DFT results

PBEsol predicts that a substitutional magnesium impurity at the silver site (Mg_Ag) in SrAg3Al2 (P6/mmm, no. 191) (1/18 substitution) has a substitution energy of 0.25 eV.
HSE06 gives K substituting for Ba in BaCaNi2Si2 (P4mm) (1 in 4) a substitution energy of 1.27 eV.
LDA predicts that Co substituting for Ir in Ca5Ir3O12 (P-62m) (1 in 6) (remark: doubtful: it includes the strain energy of another functional's geometry) has a substitution energy of 0.91 eV.
HSE06 predicts that Fe substituting for P in CuPN2 (I-42d) (1 in 8) (remark: doubtful: it includes the strain energy of another functional's geometry) has a substitution energy of 3.26 eV.